First-principles data

gallium aluminum nitride Ga3AlN4 in No. 215, +0.5% uniaxial strain along [111]
functional: GGA-PBE
softest optical mode frequency at q = 0 (negative if unstable): 185.7 cm-1
mean high-frequency relative permittivity: 5.622
long-wavelength index of refraction (isotropic average): 2.371
birefringence (ne − no): 0.008